Simulation summary

Compound & Symmetry & Case & Functional & Remark & Result \\
\hline
WAg2Cu & P4/mmm & - & mBEEF & doubtful & density of states N(E) averaged over approximately E$_F$ ± 0.2 eV 0.560 states/eV per atom; mean Fermi speed 4.601 10⁵ m/s \\
Ta$_3$Cr & P4/mmm, no. 123 & +2% biaxial strain in the (100) plane, other dimensions held & r²SCAN+SOC & - & density of states N(E) averaged over approximately E$_F$ ± 0.2 eV 1.243 states/eV per atom; mean Fermi speed 3.931 10⁵ m/s; E$_{strain}$ 17.39 meV per atom; average in-plane stress (tensile positive) 8.244 GPa \\